When Si3N4 (P63/m) (β-Si3N4-type structure, in tension along [10-10], other stresses relaxed) is calculated with r2SCAN, the true tensile stress at 1% strain is 3.48 GPa, the true tensile stress at 2.5% strain is 8.83 GPa, the true tensile stress at 5% strain is 17.8 GPa, the true tensile stress at 7.5% strain is 26.8 GPa, the true tensile stress at 10% strain is 35.4 GPa and the true tensile stress at 12.5% strain is 43.7 GPa.
When an In atom (bonded to 6 O at 2.10 to 2.30 Å) in amorphous In-Ga-Zn oxide (In:Ga:Zn = 3:2:1) (defect-free, quenched sample 2) is calculated with r²SCAN with semicore states (remark: such values missed their lab check, which had only other elements; a learned potential made the glass), the QCC C_Q for In-115 is 276 MHz.
When aluminum incorporated on the hafnium sublattice paired with fluorine incorporated on the oxygen sublattice in m-HfO2 (charge +1, spin 1/2, on the O site with 3 Hf at a mean 2.08 Å, about C1 symmetry, nucleus: O with 3 Hf at 2.12 to 2.21 Å and 1 O at 2.40 Å, with the most spin) is calculated with PBEsol on HSE06 geometries (remark: a lower, rearranged state exists), the isotropic part of the ¹⁷O hyperfine tensor is -27.6 MHz, the ¹⁷O dipolar hyperfine coupling T (A∥ = a_iso + 2T) is -78.2 MHz, the ¹⁷O CQ is -7.26 MHz and the integrated spin magnetization in the atom's Voronoi volume is 0.508 electrons.
When an O atom (bonded to 1 In and 3 Zn; 3.87 Å from the defect) at an O vacancy holding two H (charge +2; as one H on metal and a hydroxyl; the missing O was bonded to 3 Ga; nearest metals Ga at 1.6 Å, Ga at 2.1 Å, Ga at 2.7 Å, Ga at 2.9 Å and In at 3.4 Å) in a-InGaZnO4 (cooling rate 3 K/ps) is calculated with HSE06 on r²SCAN geometries (remark: such values missed their lab check; a learned potential made the glass; includes a lasting rearrangement of the glass), the C_Q(¹⁷O) is 2.50 MHz.
When the reaction Si-O + H2 → Si-H + H-O of one molecule with one Si-O bond in amorphous organosilica (SiCOH) with a quarter of its siloxane linkages replaced by Si-CH2-Si (represented by Si32C16O48H32) (for one 1.63 Å Si–O bond selected for low transition-state energy, attacked Si coordinated by 3 O and 1 C, leaving O by 2 Si, Si–O–Si angle 138°) is calculated with r²SCAN+rVV10 (remark: this method missed its lab check on reaction energies; the glass is a bond-switching model), the energy of the product minus that of the free molecule plus the empty glass is 1.09 eV.
When cadmium incorporated on the aluminum sublattice in w-AlN (-1 charge state, 1 × 10²⁰ defects per cm³, excluding phonon scattering by free carriers) is calculated with HSE06 (partly with r²SCAN force constants) + T-matrix and Boltzmann transport (remark: the same calculation in r2SCAN missed its lab check on dopants that give free carriers; the defect's scattering is probably a little low; from a small supercell, whose images affect the defect strongly), the average rate of phonon scattering by defects at 2 THz from bond-stiffness changes alone is 0.19 ns⁻¹, the average rate of phonon scattering by defects at 3 THz from bond-stiffness changes alone is 1.1 ns⁻¹, the average rate of phonon scattering by defects at 4 THz from bond-stiffness changes alone is 5.2 ns⁻¹, the average rate of phonon scattering by defects at 6 THz from bond-stiffness changes alone is 140 ns⁻¹, the average rate of phonon scattering by defects at 8 THz from bond-stiffness changes alone is 84 ns⁻¹ and the average rate of phonon scattering by defects at 12 THz from bond-stiffness changes alone is 60 ns⁻¹.
When the reaction Ti(N(CH3)2)3(Cp)* → Ti(CH3NCH2)(N(CH3)2)2(Cp)* + H* on Si-terminated C54-TiSi2(111) is calculated with r²SCAN+rVV10//rev-vdW-DF2 (remark: this method puts whole depositions too far uphill), the reaction energy for separately adsorbed reactants and products is 0.18 eV.
We ran rev-vdW-DF2 on Hf(NMe2)4 adsorbed on Ru(0001), with a full layer of H in fcc hollows (coverage 0.99 per nm², intact) (remark: partly dissociated, with a bond stretched by over 18%; a bond of the surface opens) and found that its d_min(Hf_ads-Ru_surf) is 3.19 Å.